DFT results

Br2HTl (I4/mcm), +3% [110]/[001] shear strain / TASK / theoretical smallest direct gap 4.439 eV
Al4GaP5 (I-4) / hybrid DFT (HSE06) / theoretical smallest direct gap 2.802 eV
S (C2/m) / QSGW / theoretical smallest direct gap 2.433 eV
AgF5Rb2 (P4/mmm), -1.5% strain along [100], no Poisson relaxation / hybrid DFT (HSE06) (remark: doubtful) / theoretical smallest direct gap 0.419 eV
AsOF (P21), +1% biaxial strain in the (010) plane, other dimensions held / DFT (LDA) / theoretical smallest direct gap 4.234 eV
C5H12Se4 (I-4) / hybrid DFT (HSE06) / theoretical smallest direct gap 4.701 eV
Au2HgS3SeSi (Cm), same cell size and shape as Ag2HgSiS3Se / DFT (r2SCAN) / theoretical smallest direct gap 0.599 eV
Na3NbO8 (I-42m) / evGW@r²SCAN / theoretical smallest direct gap 7.144 eV